Simulation summary

At the r²SCAN+U level, CoTcF6 [R-3] shows a field gradient Vzz (Co) of 8.98 ×10²¹ V/m², a field gradient's asymmetry (Co) of 0.00, a quadrupole coupling size (Co) of 91.2 MHz, a highest NQR line (Co) of 19.5 MHz, a field gradient Vzz (Tc) of -0.34 ×10²¹ V/m² and a field gradient's asymmetry (Tc) of 0.00.
At the DFT-r2SCAN level, monticellite (calcium magnesium orthosilicate) [Pnma, orthorhombic] shows a bulk modulus of 111 GPa. Experimentally, CaMgSiO4 (Pnma) has a bulk modulus of 113 GPa (olivine, single crystal, 300 K, isothermal, K' fixed at 4, natural sample with minor Fe, high-pressure X-ray diffraction).
At the DFT-HSE06 level, langasite-type Ba3Zn3(TeO6)(PO4)2 shows a calculated least direct gap of 5.08 eV, a calculated band gap with spin-orbit coupling of 5.00 eV and a calculated least direct gap with spin-orbit coupling of 5.07 eV.
At the DFT-r2SCAN level, MgMnPtO6 [P-31c, trigonal] shows a field gradient Vzz (Mg) of 0.06 ×10²¹ V/m², a field gradient's asymmetry (Mg) of 0.00, a quadrupole coupling size (Mg) of 0.285 MHz, a highest NQR line (Mg) of 0.086 MHz, a field gradient Vzz (Mn) of 1.18 ×10²¹ V/m² and a field gradient's asymmetry (Mn) of 0.00.
According to DFT-r2SCAN, Rb2CuZnF6 [I4/mmm, tetragonal] has a calculated least direct gap of 1.63 eV.
According to DFT-r2SCAN, Li5Au5Ge2 [R-3m] has a states at the Fermi level per eV per atom of its element (Au 5d) of 0.081, a states at the Fermi level per eV per atom of its element (Ge 4s) of 0.036 and a states at the Fermi level per eV per atom of its element (Ge 4p) of 0.67.
According to DFT-r2SCAN, PdAu3In3Sn3 [P3m1, trigonal] has a mean Bader charge (Pd) of -0.73 e, a mean Bader charge (Au) of -0.91 e, a mean Bader charge (In) of 0.60 e and a mean Bader charge (Sn) of 0.55 e.
At the DFT-r2SCAN level, Na3Th(PO4)(P2O7) [P-1, triclinic] shows a field gradient Vzz (Th) of 33.1 ×10²¹ V/m², a field gradient's asymmetry (Th) of 0.61, a quadrupole coupling size (Th) of 2490 MHz and a highest NQR line (Th) of 703 MHz.